zinc antimonide ZnSb2 in #98, on the lattice of CdSb2 by HSE06 → calculated band gap 0.0 eV